DFT results

SevenNet-l3i5 (machine-learned potential) run on Ti3Fe6Sn2C (titanium iron tin carbide) (P-3m1) finished: wavenumber of the lowest-lying optical phonon at the Brillouin zone centre (negative if imaginary) = -321.4 cm^-1
PBEsol run on Cu-In compound CuIn3 (R-3m) finished: density of states within about 0.2 eV of the Fermi energy = 0.370 states/eV per atom
PBE+U run on AgCoO2 (silver cobalt oxide) (R-3m) finished: computed direct gap E_g,dir = 1.377 eV
PBEsol run on Li2MnF4 (Cmmm), +2% biaxial strain in the (001) plane finished: lattice parameter a = 5.852 Å, unit cell dimension b = 8.771 Å, c lattice constant = 3.120 Å, density = 3.004 g/cm³, avg. NN distance r_NN = 1.905 Å, minimum first-shell coordination distance d_min of Li = 1.845 Å
PBE run on W3MoTe8 (P-6m2) (remark: doubtful) finished: CBM effective mass = 0.50 m₀
PBEsol run on Fe3NiN (Pm-3m), -1.5% uniaxial strain along [110] finished: computed band-gap energy = 0.00 eV
PBEsol run on MgSnZn2O4 (magnesium tin zinc oxide) (P-42m) (remark: doubtful: it includes the strain energy of another functional's geometry) finished: enthalpy of formation = -1.59 eV atom⁻¹
GFN1-xTB (tight binding) run on InGaP2 (indium gallium phosphide) (P3m1), -0.8% biaxial strain in the (0001) plane finished: energy difference ΔE with respect to the unstrained lattice = 1.395 meV/atom, average in-plane stress (tensile positive) = -1.168 GPa
LDA run on TiNiSi2 (P4/mmm), +1.5% biaxial strain in the (001) plane finished: computed band-gap energy = 0.00 eV
PBEsol run on MnSi2 (manganese disilicide) (I4/mcm) finished: average volume per atom = 12.2 A^3/atom
r2SCAN+rVV10 run on NbSn2Se6 (niobium tin selenide) (C2/m) (remark: doubtful: it includes the strain energy of another functional's geometry) finished: enthalpy of formation = -0.56 eV atom⁻¹
HSE06@PBE run on SnSi2 (Imm2) finished: computed direct gap E_g,dir = 1.185 eV
r2SCAN+SOC run on InTaSe4 (indium tantalum selenide) (Cmmm), on the lattice of BiTaSe4 finished: computed band-gap energy = 0.00 eV
PBE run on MgZn2Te3 (magnesium zinc telluride) (Imm2) finished: directionally averaged hole effective mass (harmonic mean) = 0.254 m₀
PW91 run on Co-Pd-Cu compound CoPdCu (P-3m1) finished: total magnetic moment per atom = 0.63 Bohr magnetons per atom
PET-OMAD-S (machine-learned potential) run on Ag5CdAl2 (Pmm2) finished: polycrystalline shear modulus in the Voigt-Reuss-Hill approximation = 35.56 GPa, Hill Young's modulus E_H = 95.65 GPa
r2SCAN run on rock salt zirconium nitride, +2.25% uniaxial strain along [001], other dimensions held finished: density of states within about 0.2 eV of the Fermi energy = 0.326 states/eV per atom, average v_F = 10.29 10⁵ m/s
LDA run on NbSSe (P-6m2), +0.5% uniaxial strain along [1-100] (remark: doubtful: the differences between the cells may be largely numerical noise or rounding) finished: density of states within about 0.2 eV of the Fermi energy = 0.886 states/eV per atom
r2SCAN+rVV10 run on CdSn5S6 (cadmium tin sulfide) (Pm), +1.5% biaxial strain in the (010) plane finished: average volume per atom = 24.2 A^3/atom
PBE run on La2LuScO6 (lanthanum lutetium scandium oxide) (Cm) finished: mean bond length between the Sc site and its 4 nearest neighbours = 2.109 Å
PBE run on InSbSeTe2, free-standing 2D crystal (remark: doubtful) finished: valence band maximum below the vacuum level = 4.76 eV
vdW-DF-C09 run on Ga2AlP3 (gallium aluminum phosphide) (Imm2) (remark: without LO-TO splitting) finished: ω_max(Γ) = 436 cm^-1
B3LYP run on SnZnS2 (tin zinc sulfide) (R-3m) finished: computed direct gap E_g,dir = 2.030 eV
PBE+D3 run on HgO (mercuric oxide) (P3221), -0.75% uniaxial strain along [1-100] finished: energy difference ΔE with respect to the unstrained lattice = 0.148 meV/atom, tension-positive uniaxial stress = -0.393 GPa